Simulation summary

| Crystal | Space group | System | Method | Remark | Result |
|---|---|---|---|---|---|
| wurtzite GaP | - | +1.6% uniaxial strain along [11-20], other dimensions held | DFT-r2SCAN | - | mean distance to the nearest neighbour 2.365 Å; shortest distance from P to its first shell of neighbours 2.365 Å; longest distance from P to its first shell of neighbours 2.375 Å |
| ordered Mg0.5Cd0.5Se | #160 | - | AM05 | - | calculated band gap 1.31 eV |
| Ni2AuIn | #123 | - | SCAN | - | energy of formation -0.13 eV per atom |
| MgLuPt2Al2 | #164 | - | DFT-PBEsol | - | bulk modulus 117 GPa |
| MgZn5S6 | #25 | - | PET-OMAD-S+D3(BJ) (machine-learned potential) | - | lowest optical phonon at the zone centre (negative if imaginary) 51.51 cm⁻¹; mean lattice thermal conductivity at 300 K 18.73 W/(m K); mean lattice thermal conductivity at 300 K with a single isotope of each element 19.83 W/(m K) |
| MoRuSi | I4mm | - | HISS | - | density of states within about 0.2 eV of the Fermi level 0.370 states/eV per atom; mean Fermi velocity 4.898 10⁵ m/s |
| ordered MoSi0.5Ge0.5 | #47 | - | PET-OMAD-S (machine-learned potential) | - | bulk modulus 198 GPa |
| Sc3Ru2Ni | #65 | - | DFT-r2SCAN | - | energy of formation -0.61 eV per atom |
| Mg4GaSn | P4/mmm | - | DFT-PBEsol | - | elastic constant C33 76.81 GPa; elastic constant C44 30.72 GPa; Poisson's ratio (Hill average) 0.243; longitudinal speed of sound in a polycrystal 4.917 km/s; transverse speed of sound in a polycrystal 2.864 km/s; elastic Debye temperature 328.4 K |
| Fe2Co2PtNi | #123 | - | PET-OMat-S (machine-learned potential) | - | bulk modulus 178 GPa |
| Pb4HgSTe4 | #160 | - | DFT-PBEsol | - | calculated band gap 0.17 eV |
| LuZrTi2P2 | #107 | +1.5% biaxial strain in the (001) plane | DFT-r2SCAN | - | strain normal to the (001) plane -0.858 % |
| AuInSn | P2/m | - | BEEF-vdW | - | energy of formation -0.06 eV per atom |
| RbKCd2As2 | P-3m1 | on the lattice of RbKCd2P2 | DFT-r2SCAN | - | lowest optical phonon at the zone centre (negative if imaginary) 44.49 cm⁻¹ |
| MgPt2Al | #123 | on the lattice of MgAu2Al | DFT-HSE06 | - | density of states within about 0.2 eV of the Fermi level 0.371 states/eV per atom; mean Fermi velocity 8.942 10⁵ m/s |
| Ti2Ni2GeSi | #99 | - | DFT-PBEsol | - | volume 13.4 Å³ per atom |
| tetragonal LiYO2 | - | - | DFT-PBEsol | - | energy of formation -2.98 eV per atom |
| Cu6ZnGa | #187 | - | DFT-r2SCAN | - | density of states within about 0.2 eV of the Fermi level 0.276 states/eV per atom |
| Sn4SSe3 | Pmmm | - | DFT-PBEsol | - | volume 25.6 Å³ per atom |
| Y4Ge2BrCl3 | #8 | - | r2SCAN+D3(BJ) | - | mean distance from Cl to its 3 nearest neighbours 2.814 Å; mean distance from Br to its 3 nearest neighbours 2.947 Å |
| Mo2Al3 | #12 | - | SevenNet-l3i5 (machine-learned potential) | doubtful: it relaxed to a cell whose proportions differ from the given one's by over 8% | shear modulus (Hill average) 38.50 GPa; Young's modulus (Hill average) 105.2 GPa; Poisson's ratio (Hill average) 0.366; longitudinal speed of sound in a polycrystal 5.605 km/s; transverse speed of sound in a polycrystal 2.574 km/s; elastic Debye temperature 345.6 K |
| HfNb2Mo3 | P4/mmm | - | HISS | - | calculated band gap 0.00 eV |
| MgCd2ZnS4 | P3m1 | - | DFT-r2SCAN | doubtful | lattice thermal conductivity along the c axis at 300 K 5.747 W/(m K) |
| V3S2Se4 | #164 | - | r2SCAN+D3(BJ) | - | density 5.069 g/cm³; mean distance to the nearest neighbour 2.427 Å; lattice constant a 3.350 Å; lattice constant c 17.96 Å; mean distance from the V site to its 6 nearest neighbours 2.444 Å |